According to r2SCAN, a single interstitial Co atom in a-LaAlO3 (0 charge state, average over supercells) (remark: a learned potential made the glass) has a Bader charge of Co (at the start of migration) of 0.22 e, a net spin moment (at the start of migration) of 1 μB, a distance from Co to its nearest atom (at the start of migration) of 1.85 Å and a strain energy of the glass (at the start of migration) of 0.65 eV.

According to r²SCAN on r²SCAN+rVV10 geometries, a Co atom (in CoHS; bonded to S, and to 2 O of the surface) of the adsorbed product of the step O-Co(C5H5)* + H2S → O-Co(SH)* + CpH (earlier: CoCp2 binds at O-H and loses Cp as CpH) on (101) face of alpha-cristobalite SiO2 carrying 4.9 hydroxyls per square nanometre as single silanols (areal coverage of 0.61 per square nanometer) (remark: the product may have lower forms; less sure, as electrons probably drifted into a level that the hole pulls down) has a Bader charge of Co (with the core hole, counting its charge) of 1.03 e, a local spin moment of Co (with the core hole) of 1.50 μB and an adsorbate's gain of Bader electrons with the core hole (which overstates the charge transfer) of 0.57.